[PET-OMat-S (machine-learned potential)] PbLaFe2O6 (space group R32): bulk modulus = 137 GPa
[GFN1-xTB (tight binding)] SnSi2Ge3 (space group #9): bulk modulus = 75 GPa
[MACE-MPA-0 (machine-learned potential)] In3P2As (space group Imm2): bulk modulus = 64 GPa
[PET-OMat-S (machine-learned potential)] Fe3Co3Ga2C (space group P4mm): bulk modulus = 175 GPa
[TPSS] cubic perovskite SnPbO3: bulk modulus = 165 GPa
[GGA-PBEsol] KSnP (space group P63mc), on the lattice of KSnAs: bulk modulus = 21 GPa
[MACE-MPA-0 (machine-learned potential)] HfTa2N3 (space group #174): bulk modulus = 260 GPa
[LDA] MoWS2Te2 (space group #187): bulk modulus = 55 GPa
[GGA-PBE] zinc-blende GaN (space group F-43m): bulk modulus = 171 GPa; vs lab value: GaN (wurtzite, P63mc): bulk modulus = 187 GPa (bulk material, high-pressure X-ray diffraction)
[PET-OMat-S (machine-learned potential)] NiCo2Li3O6 (space group #12): bulk modulus = 122 GPa
[GGA-PBE] fcc Pd: bulk modulus = 171 GPa; vs lab value: bulk modulus = 180.8 GPa (fcc)
[GGA-PBEsol] Te-I: bulk modulus = 37 GPa; vs lab value: bulk modulus = 23 GPa (298 K)